r2SCAN+D3(BJ) run on SnBr2I2 in C2/c, at 2 GPa finished: volume per atom = 35.2 Å³ per atom
DFT-HSE06 run on sodium gold gallium fluoride Na2AuGaF6 in #12, (100) plane strained biaxially by +1% finished: volume per atom = 15.1 Å³ per atom